Calculated properties

Calculations on Eu4Sn3S2Te5 in Cm with GGA-PBEsol yield a mean distance from the Eu site to its 6 nearest neighbours of 3.101 Å.